DFT results

PdZn₁₅Ge₈Si₈As₃₂ (space group P4̄) by r2SCANh -> E_form -0.25 eV per atom
ReTc₃O (space group P3̄m1) by DFT (r2SCAN) -> signed distance to the hull of all other phases (positive above) 15 meV per atom, atomization energy per atom 6.32 eV per atom, total density of states (TDOS) at E_F 0.59 per eV per atom
AlHfF₇ (space group P2₁/c) by DD-RSH-CAM with spin-orbit coupling -> calculated smallest vertical gap relative to the band gap E_g, both from DD-RSH-CAM 0.00 eV
zirconium pyroarsenate (space group P2₁) by DFT (r2SCAN) -> E_form -2.03 eV per atom
CuHTe (space group P2₁3) by hybrid DFT (HSE06) -> calculated E_g (direct) 2.23 eV
CaLaMgPN₄ (space group I4̄) by DFT (r2SCAN) -> bulk modulus B 133 GPa
(110)-oriented half-Heusler TaFeSb surface, no spin by DFT (r2SCAN) -> workfunction 4.18 eV
YAl2BO6 (space group P21/c) by DFT (r2SCAN) -> mean atomic volume 9.6 Å^3/atom